Calculations on Al2B6Mg (10-10) [P6/mmm] (slab thickness = 9.1 Å) with DFT (PBEsol) yield an average DOS within approximately ±0.2 eV of the Fermi level of 0.208 states/eV per atom.
With DFT (r2SCAN), we obtain for arsenic substituting for oxygen (site 3 of 3) in yavapaiite-type BaHfO8P2 (site fraction 1/32) a calculated max. energy gap near E_F of 2.377 eV and a calculated gap between the highest occupied and lowest unoccupied levels of 1.338 eV.
With hybrid DFT (HSE06), we obtain for a (100) film of AgZn2GaS4 (about 11 Å thick ({110} on the underlying tetragonal axes), with Te for the outermost S) a conduction band minimum below the vacuum level of 3.98 eV.
With DFT (r2SCAN), we obtain for germanium substituting for gallium in AgGaSTe [Cc] (site fraction 1/8) an a-axis length of 8.552 Å, a length of lattice vector b of 8.607 Å, a unit-cell parameter c of 6.975 Å, a mean dopant-site bond length (CN = 4) of 2.586 Å and a per-atom volume change ΔV/V_0 of 0.986 %.
With PET-OMat-S+D3(BJ) (machine-learned potential), we obtain for Cs2Ge3Te5 (010) [C2/m] (slab thickness = 8.7 Å) a surface energy per unit area of 0.27 J/m².
Calculations on Hf substituting for Zr in Zr2PtSi2 [C2/m] (1 in 14) with BEEF-vdW yield an average DOS within approximately ±0.4 eV of the Fermi level of 0.552 states/eV per atom.
Calculations on neutral ruthenium on the aluminum site (next to 4 Al and 4 Ru) in Al2RuTi [F-43m] (calculated in a cell of 32 atoms) with PBEsol+DMFT yield a largest screened d-shell local moment in the paramagnetic phase of 0.563 μ_B and a largest instantaneous d-electron local moment of 1.623 μ_B.
With PET-OMat-S (machine-learned potential), we obtain for AgRuScY [P4mm] (remark: without LO-TO splitting) a maximum zone-center phonon frequency (no LO-TO splitting) of 254 cm-1.
With DFT (r2SCAN), we obtain for Hg4MgTe5 [Cm] an a-axis length of 15.35 Å, a length of lattice vector b of 4.644 Å and a unit-cell parameter c of 11.33 Å.
With hybrid DFT (HSE06), we obtain for NbSc2Zn (110) [P4/mmm] (slab thickness = 8.7 Å) an average DOS within approximately ±0.2 eV of the Fermi level of 0.762 states/eV per atom.
Calculations on CoSbZn [F-43m] with r2SCAN+rVV10 yield an average DOS within approximately ±0.4 eV of the Fermi level of 0.725 states/eV per atom.
Calculations on neutral carbon on the nitrogen site in CCrNTi [P-1] (calculated in a cell of 32 atoms) with DFT (r2SCAN) (remark: doubtful: the cells may differ in a second way, such as a distortion that only some of them made, so their differences needn't come from the stated change) yield a max. atomic spin moment m_s of 2.393 μ_B.
With DFT (PBEsol), we obtain for Pb substituting for Al (site 3 of 4) in TiCo2Ni3Al4 [P4mm] (1 in 16) a ΔE_sub of 2.90 eV.
Calculations on a neutral lead-site vacancy (site 2 of 2) in MgPb4S5 [Immm] (30-atom host supercell, chemical potentials taken from the elemental phases) with DFT (PBEsol) yield an energy of formation of 1.99 eV.
With DFT (r2SCAN), we obtain for neutral cadmium on the mercury site in Cd3HgTe4 [Pmm2] (32-atom host supercell, chemical potentials taken from the elemental phases) an energy of formation of -0.76 eV.
With DFT (PBEsol), we obtain for a neutral Ga-on-Ag antisite in La2AgGa2 [C2/m] (30-atom cell) an average outward breathing displacement of the defect's nearest neighbours of -0.013 Å and a largest displacement magnitude among host-lattice atoms of 0.071 Å.
Calculations on AlFeIrNb (110) [F-43m] (slab thickness = 4.3 Å) with r2SCAN+rVV10 yield an electron work function of 4.58 eV.
With BEEF-vdW, we obtain for P2Rh2SSe [P2_1] (remark: doubtful) an electron effective mass m* of 0.55 mₑ.
With hybrid DFT (HSE06), we obtain for Ba2Pb [Pnma] a calculated E_g of 0.39 eV.
With DFT (PBEsol), we obtain for Hf4Co2Ni2SiGe7 [Cm] an average DOS within approximately ±0.4 eV of the Fermi level of 0.432 states/eV per atom and an E_mix (ref. Hf2CoNiSi4 and Hf2CoNiGe4, both Pm) of 6.766 meV/atom.
Calculations on a neutral arsenic-site vacancy (next to 6 Nb) in As3Nb7P5Ta [C2] (32-atom host supercell, chemical potentials taken from the elemental phases) with DFT (r2SCAN) yield an energy of formation of 3.98 eV.
Calculations on Ag3Cu [P4/nmm] with r2SCAN+D3(BJ)-ATM yield an average DOS within approximately ±0.2 eV of the Fermi level of 0.269 states/eV per atom.
With DFT (PBEsol), we obtain for Pb substituting for La in MgLa2TiO6 [P21/c] (1 in 8) a total spin moment m_s of the cell of 1 μ_B and a max. atomic spin moment m_s of 0.154 μ_B.
With DFT-LDA, we obtain for a neutral Si-on-Ge antisite (site 6 of 7) in Ge7Si [Pm] (32-atom cell, Si-rich) (remark: doubtful: it includes the strain energy of another functional's geometry) an energy of formation of 0.05 eV.
Calculations on CaIrSn [P-62m] with DFT (PBEsol) (remark: without LO-TO splitting) yield a maximum zone-center phonon frequency (no LO-TO splitting) of 222 cm-1.
Calculations on C substituting for B in Pd2B [Pnnm] (1 in 8) with hybrid DFT (HSE06) yield a ΔE_sub of 2.11 eV.
Calculations on sodium substituting for indium in IGZO (InGaZnO4) [R3m] (site fraction 1/7) with DFT (PBEsol) yield a total spin moment m_s of the cell of 2 μ_B and a max. atomic spin moment m_s of 0.146 μ_B.
With optB88-vdW, we obtain for a neutral Hf-on-Sn antisite (site 1 of 2) in HfSnS4 [P3m1] (48-atom cell, from the pure elements) (remark: doubtful: it includes the strain energy of another functional's geometry) an energy of formation of -3.64 eV.
Calculations on Pd2RuSc3 (101) [P4/mmm] (slab thickness = 9.2 Å) with r2SCAN+rVV10 (remark: doubtful: it includes the strain energy of another functional's geometry) yield a surface energy per unit area of 2.16 J/m².
With DFT (PBEsol), we obtain for Cd substituting for Al (next to 7 Al and 5 W) in W2MoAl8 [C2/m] (1 in 24) an average DOS within approximately ±0.4 eV of the Fermi level of 0.264 states/eV per atom.
Calculations on titanium substituting for zirconium in Pd6ScZr [P4/mmm] (site fraction 1/4) with OFR2 yield a ΔE_sub of 0.81 eV.
With DFT (r2SCAN), we obtain for Mo4NbW2 (110) [Fmmm] (slab thickness = 6.4 Å) an electron work function of 4.08 eV.